When a neutral Na vacancy in sodium lanthanum sulfate (NaLa(SO4)2) (P-1, no. 2) (under sodium-rich conditions) is calculated with r²SCAN, the ΔE_f is 6.03 eV. We ran r2SCAN+rVV10 on wurtzite magnesium telluride (P63mc, no. 186) and found that its calculated VBM–CBM gap is 3.16 eV. Experiment gives MgTe (P63mc) a band gap of 3.49 eV (β, wurtzite, direct). When Cu at an interstitial site in rhombohedral barium titanate is calculated with r2SCAN with HSE06 band edges (remark: further charges may be stable), the zero-phonon transition energy for hole capture by the q = +1 defect is 2.59 eV, the lattice reorganization energy λ (h⁺ capture, initial q = +1) is 1.60 eV, the emission peak energy for radiative hole capture in charge state +1 is 0.99 eV and the free-to-bound emission linewidth at 300 K (hole capture in charge state +1) is 0.74 eV. We ran r²SCAN on the (001) surface of Al9Ir3Ca2 (Cmcm, no. 63) (top layer Ca2Al3, then 2 Al and, on the other side, top layer 2 Al, then Al) and found that its average surface energy of the two slab faces is 1.45 J/m^2 and its average isotropic surface stress (positive = tensile) is 0.3 N/m. When a neutral lattice vacancy in gray antimony (Sb) (under antimony-rich conditions) is calculated with r2SCAN+rVV10, the defect formation energy (no ionic relaxation) is 1.66 eV. We ran r²SCAN on the (0001) surface of BaTa2O3(PO4)2 (R-3m) (ending in half a plane of Ba over O) and found that its calculated surface band gap is 3.29 eV. We ran r²SCAN on the (010) surface of Pt3Ta (Pmmn, no. 59) (top layer half a plane of Pt, then TaPt) and found that its outward shift δz of outer Pt atoms with respect to mid-slab is -0.18 Å. When the (001) surface of FeBi4S7 (C2/m, no. 12) (top layer S, then Bi, from the bulk band edges) is calculated with r²SCAN, the valence band maximum below the vacuum level is 4.77 eV. When the (10-11) surface of Ho4Ba3O9 (R32, no. 155) (top layer O, then O and Ba) is calculated with r²SCAN, the outward shift δz of outer O atoms with respect to mid-slab is -0.35 Å. We ran HSE on a Zn-on-N antisite in TaZn2N3 (Cmc21, no. 36) (4a site at (0, 0.35, 0.86)) (remark: further charges may be stable) and found that its (3+/2+) thermodynamic transition level above the valence band edge is 1.53 eV, its (3+/2+) thermodynamic transition level below the conduction band edge is 1.96 eV, its (2+/+) thermodynamic transition level above the valence band edge is 1.86 eV, its (2+/+) thermodynamic transition level below the conduction band edge is 1.64 eV, its (+/0) thermodynamic transition level above the valence band edge is 2.50 eV and its (+/0) thermodynamic transition level below the conduction band edge is 0.99 eV. When the (010) surface of ZnMg3O4 (Cm, no. 8) (top layer ZnMg3O4, then ZnMg3O4, from the bulk band edges) is calculated with HSE, the valence band maximum below the vacuum level is 6.66 eV. When the (101) surface of SrFe2As2 (I4/mmm) (ending in As over Fe) is calculated with r²SCAN, the outward shift δz of outer As atoms with respect to mid-slab is 0.04 Å. We ran CCSD(T) embedded in RPA+ on Pd migration by the interstitial mechanism in BN (zinc-blende, charge +2, unpaired electrons: 2) (remark: If the spin changes on the way, to 0 unpaired electrons, the barrier in r2SCAN could be as low as 2.29 eV; In HSE06 the form with 0 unpaired electrons is 0.10 eV lower, and its own barrier is 2.36 eV; The program warned of lost_moment; The program warned of embedding_orbital_count_uncertain and lost_moment; this method missed its lab check) and found that its three-dimensional diffusion barrier is 2.14 eV. We ran HSE on the (11-20) surface of NbSr3NaO6 (R-3c, no. 167) (top layer 2 Sr, then 2 O, from the bulk band edges) and found that its conduction band minimum below the vacuum level is -0.42 eV. We ran HSE on the (10-10) surface of quartz-type boron arsenate (top layer O, then half a plane of O, B (out of BAs), As (out of BAs), half a plane of O, O and O, from the bulk band edges) and found that its valence band maximum below the vacuum level is 10.73 eV. When a Lu–In defect pair (Lu_Hf–In_Hf) in m-hafnium oxide is calculated with r²SCAN, the E_bind (In_Hf′ + Lu_Hf′ ⇌ (In_Hf–Lu_Hf)′′, > 0 is attractive) is -0.16 eV. When Cd vacancy in stannite Cu2CdSiTe4 (I-42m) (in the growth that favours it most) is calculated with r2SCAN+rVV10 with HSE06 band edges (remark: further charges may be stable), the E_f(q = 0, E_F = E_VBM) is 1.47 eV, the E_f(q = -1, E_F = E_VBM) is 1.51 eV and the E_f(q = -2, E_F = E_VBM) is 1.67 eV. We ran HSE on Al diffusing interstitially in ordered ferroelectric HZO (+3 charge state) and found that its ΔE_m ([1 0 0] direction) is 2.36 eV. When C on the As site in chalcopyrite GaInAs2 (in the growth limit that most favours this defect) is calculated with r2SCAN+rVV10 with HSE06 band edges, the E_f(q = 0, E_F = E_VBM) is 2.55 eV and the E_f(q = -1, E_F = E_VBM) is 2.57 eV. When Ni on the In site in indium antimonate (InSbO4) (P21/c, no. 14) is calculated with r2SCAN with HSE06 band edges, the number of unpaired electrons per defect of charge +1 is 0.00, the number of unpaired electrons per defect of charge 0 is 1 and the number of unpaired electrons per defect of charge -1 is 2. When C on Sb's site in half-Heusler VRuSb (F-43m) is calculated with r2SCAN with HSE06 band edges, the number of unpaired electrons per defect of charge +2 is 3 and the number of unpaired electrons per defect of charge -1 is 0.00. We ran r²SCAN on the (10-11) surface of SnNbSe2 (P63/mmc) (ending in half a plane of Se over Sn) and found that its WF is 4.86 eV. When the (10-10) surface of Mo2ZnBaO8 (P-3m1, no. 164) (top layer O (out of MoO2), then MoO (out of MoO2) and 2 O, from the bulk band edges) is calculated with r²SCAN, the valence band maximum below the vacuum level is 8.95 eV. We ran DD-RSH-CAM on a Te-on-Cd antisite in Cd4TeSe3 (P-43m, no. 215) and found that its zero-phonon line for electron capture in charge state +1 is 0.97 eV, its relaxation energy for electron capture in charge state +1 is 0.57 eV, its mean phonon energy E_ph for capture of an electron by the +1 charge state is 17 meV, its HR factor S, lower limit (e⁻ capture, charge state +1) is 34.0 and its classical barrier for nonradiative electron capture in the +1 charge state is 0.07 eV. We ran r²SCAN on the (001) surface of alpha-gallium (top layer Ga, then Ga) and found that its scalar surface stress ½ Tr f (positive if tensile) is 1.7 N/m. We ran r²SCAN on the (111) surface of ZnMg5O6 (C2/m, no. 12) (top layer Mg2O2, then MgZnO2) and found that its surface energy per unit area is 1.70 J/m^2. We ran r2SCAN+rVV10 with HSE06 band edges on S on the Br site in Rb2OHBr (P21/m, no. 11) and found that its (+/0) thermodynamic transition level above the valence band edge is 0.81 eV, its (+/0) thermodynamic transition level below the conduction band edge is 4.24 eV, its (0/−) thermodynamic transition level above the valence band edge is 2.39 eV and its (0/−) thermodynamic transition level below the conduction band edge is 2.66 eV. When VGa2O4 (Imma, no. 74) is calculated with r²SCAN, the V/N is 10.4 Å³ per atom. We ran r2SCAN+rVV10 with HSE06 band edges on a Li interstitial in BaLiAs (P-6m2, no. 187) (in the growth limit that most favours this defect) (remark: further charges may be stable) and found that its formation energy with the Fermi level at midgap is 0.72 eV. We ran r2SCAN with HSE06 band edges on Mg on the Cu site in chalcopyrite copper gallium diselenide (remark: further charges may be stable) and found that its (+/0) thermodynamic transition level above the valence band edge is 1.34 eV and its (+/0) thermodynamic transition level below the conduction band edge is 0.01 eV. When Ni on Zn's site in Ba2ZnGe2O7 (P-421m) is calculated with r2SCAN with HSE06 band edges, the zero-phonon line for electron capture in charge state +1 is 3.01 eV, the relaxation energy for electron capture in charge state +1 is 1.04 eV, the mean phonon energy E_ph for capture of an electron by the +1 charge state is 75 meV, the HR factor S, lower limit (e⁻ capture, charge state +1) is 13.8, the classical barrier for nonradiative electron capture in the +1 charge state is 0.93 eV and the free-to-bound emission peak (radiative electron capture, initial q = +1) is 1.97 eV. We ran r²SCAN on the (001) surface of Mg2BaO3 (Immm, no. 71) (top layer Mg, then O and, on the other side, top layer BaO, then Mg) and found that its average surface energy of the two slab faces is 0.93 J/m^2, its position of filled surface states above the valence band edge is 0.23 eV and its average isotropic surface stress (positive = tensile) is 1.9 N/m.